First-principles data

Hf-doped GaN (P63mc, 6.25% of Ga sites substituted, 2.7×10²¹ cm⁻³), periodic dopants in the neutral charge state, lattice vectors of the r2SCAN-relaxed undoped host, spin-orbit effects omitted | HSE06 on r2SCAN geometries (remark: not checked against measurements) | no. of mobile electrons per dopant atom 1 | theoretical bandgap of the undoped material 3.199 eV
reaction Co(tmeda)Cl* + AlH3Cl* → CoH(tmeda)Cl* + AlH2Cl* on Al/Co-terminated CoAl(110), tmeda: tetramethylethylenediamine | harmonic transition-state theory on optB88-vdW//rev-vdW-DF2 (remark: the same calculation in rev-vdW-DF2 missed its lab check on barriers; the program warned about an electronic state; only an estimate, as no saddle converged) | common logarithm of the rate constant of the back reaction in s⁻¹ per site, at 300 °C and unit coverages 5.6
[Bi(C2H7NO)(OH)(H2O)3]²⁺(aq), pentagonal pyramidal, singlet, ligand bound by 1 alcohol OH and 1 amine N, protonated at coordinated alcohol O; ligand, in any protonation state: ethanolamine | B3LYP-D4/C-PCM with no outer waters | bond distance between the bismuth centre and the ligand's amine N atom 2.447 Å | length of the Bi–OH bond to the ligand's alcohol group 2.521 Å | Bi–OH bond length 2.113 Å | min. Bi–water bond length 2.514 Å | max. bismuth–water bond length r(Bi–O_w) 2.612 Å
MgO(111) after hydroxylation, with a bridging OH density of 13.1 nm⁻², etch step *Mg + *OH + HF(g) + HF(g) → *Mg-F + HF(g) + H2O(g) (HF turning OH into H2O, with a second HF as the proton's relay), periodic slab with a lateral area of 0.91 nm² | rev-vdW-DF2//r2SCAN+rVV10 (remark: not checked against measurements) | overall reaction energy at the best site identified (reactants and products both separated) -0.92 eV
bare Al(111), surface Al atom (bonded to 8 Al, and to F of the adsorbate; 0.3 Å above the adsorbate-free surface's top heavy atom; one of 2 alike) beside reacted MoF6 (split into F4Mo (on Al) and 2 × F (on Al)), coverage 0.91 per nm² | r2SCAN on r2SCAN+rVV10 geometries (remark: other products may be lower) | Bader effective charge of aluminum in the ground state 0.95 e | Bader charge of Al with the core hole (hole charge included) -0.29 e | range of initial-state Al 2p3/2 core-level shifts among like atoms (max − min) 0.24 eV
decomposition of the NiI adsorbate to Ni and I adatoms on aluminum-terminated Ni2Al3(10-11) | rev-vdW-DF2 (remark: this method missed its lab check) | E_TS − E_IS, with the adsorbed reactant as initial state 0.40 eV
densified form of amorphous SiO2, one NO molecule, at one cell's bottleneck, in a ring of 10 Si and 10 O atoms, centred 2.04 Å from the nearest atom of the undisturbed glass, closest contact N to O 2.23 Å | transition-state theory on r2SCAN+rVV10 (remark: not checked against measurements; the glass is a bond-switching model; the search can miss sites where the gas takes an electron or reacts; uncertain by an order of magnitude or more; a real film may be far more permeable) | base-10 logarithm of the gas permeability of that cell in mol/(m·s·Pa) at 25 °C in the dilute limit -41.7 | base-10 logarithm of the gas permeability of that cell in mol/(m·s·Pa) at 200 °C in the dilute limit -32.1 | base-10 logarithm of the gas permeability of that cell in mol/(m·s·Pa) at 400 °C in the dilute limit -27.2 | base-10 logarithm of the gas permeability of that cell in mol/(m·s·Pa) at 900 °C in the dilute limit -22.1
the aqueous equilibrium [Pd(C3H4N2)(H2O)3]²⁺ + C3H4N2 ⇌ [Pd(C3H4N2)2(H2O)2]²⁺ + H2O, ligand, in any protonation state: imidazole | ωB97M-V/SMD//B3LYP-D4 with 12 explicit outer waters (remark: this method missed its lab check; the method's mean absolute error on like measurements is 2.5 log units; a structure keeps a stray imaginary mode) | binding constant expressed as log10 K at 25 °C 9.7 | standard-state reaction Gibbs free energy (25 °C) -55.1 kJ mol⁻¹
gas-phase dissociative ionization e⁻ + Se(NHMe)(NEtMe) → Se(NHMe) + NEtMe⁺ (rearranged) + 2 e⁻ | CCSD(T)//ωB97X-D3(BJ) (remark: not checked against measurements) | 0 K thermochemical limit for the reaction 7.17 eV
amorphous Al2O3 layer between (110)-oriented tungsten electrodes with an additional 6.2 oxygen atoms per square nanometre, Al atom (bonded to 4 O at 1.75 to 1.91 Å and 1 F at 1.81 Å; bonded to the added F; 3.0 Å into the amorphous Al2O3 from the electrode's outer plane) at F on O's site (1.8 Å into the amorphous Al2O3 from the electrode's outer plane) in a stack | PBEsol ΔSCF on r2SCAN geometries (remark: atoms' shifts narrowly missed their lab check; one small model of the interface; the stack has a lower, rebuilt form; includes a wider rearrangement of the stack; atoms move off their sites; the oxide's binding energies are probably too high) | Al 2p core-electron binding energy (CEBE) from the Fermi level, with one-line calibration to experiment 75.02 eV
clean Ge(100)-p(2×2) surface with asymmetric dimers, surface Ge atom (bonded to 4 Ge, and to Zr of the adsorbate; 1.7 Å below the adsorbate-free surface's top heavy atom) beside the adsorbed product of the step ZrCl4 → ZrCl3* + Cl*, 0.78 nm⁻² coverage | HSE06 ΔSCF on r2SCAN+rVV10 geometries (remark: its lab check passed, but had no case like this; a 3p hole stands in for the 3d one; the product may have lower forms) | Ge 3d5/2 core-level binding energy (CLBE, from the surface's pre-adsorption vacuum level, aligned to one measured peak) 33.59 eV | Ge 3d5/2 CLS relative to the substrate component -0.23 eV
aqueous oxidation of the Ge-Si bond of Ge(OH)2-Si on an edge of a ten-atom cage cut from silicon and capped with H, as on a (100) face, with Si elsewhere (a cluster model of SiGe) by peracetic acid, 3 extra explicit H2O, [etchant] = 1 M, multistep oxidation pathway | LC-ωPBE-D3(BJ)/SMD//B3LYP-D4 (remark: this method missed its lab check; ωB97M-V's barriers for Ge and SiGe are far above those from measured etch rates) | effective activation Gibbs energy at 25 °C (maximum rise above the lowest preceding minimum, reactants included) 101.0 kJ mol⁻¹ | base-10 logarithm of the per-bond Eyring rate in s⁻¹ at 25 °C and an etchant concentration of 1 mol L⁻¹ -4.9
HfZrO4 (Pc), N on O's site next to Sc on Hf's site, polar orthorhombic phase, Hf and Zr in alternate (001) planes, charge +2, on the O site with 2 Hf at 2.04 to 2.13 Å and 1 Zr at 2.17 Å, atom: N with 2 O at 1.47 Å, 1 Sc at 2.09 Å and 1 Hf at 2.26 Å, part of the defect | PBEsol ΔSCF on r2SCAN geometries (remark: such values missed their lab check) | ΔE_B(N 1s) relative to N_O (q = -1) 5.48 eV
post-reactive complex in the gas-phase reaction of Rh(OH)2F4 with H2O to give Rh(OH)3F3 and HF, quartet state | PBE0-D3(BJ)//ωB97X-D3(BJ) (remark: not checked against measurements) | relative enthalpy ΔH at 298 K (isolated reactants taken as zero) -52.4 kJ mol⁻¹
CSi (F-43m), O_C at the ISF on the (111) plane, charge state 0, relative to its bulk site | HSE06 on r2SCAN geometries (VASP) (remark: not checked against measurements; the charge may not stay on the guest; a lower structure may be missing) | relative energy of the site in a hexagonally stacked layer 0.3 Å from the fault centre towards the anion-terminated face 0.550 eV | E_seg (hexagonal stacking, 2.2 Å from the fault midplane toward the cation face) 0.503 eV | site energy at 4.7 Å from the fault center toward the cation face (cubic stacking) 0.177 eV
zinc-blende-type GaN alloyed with Li and Ti at cation fractions of 8.33% and 16.7%, respectively, cell and ions relaxed to zero stress, single Ga36Ti8Li4N48 SQS cell | HSE06 on r2SCAN+rVV10 geometries (remark: not checked against measurements) | valence band top measured from that of the wurtzite phase, using anion alignment 0.40 eV | ΔCBM vs. wurtzite, anion alignment -0.23 eV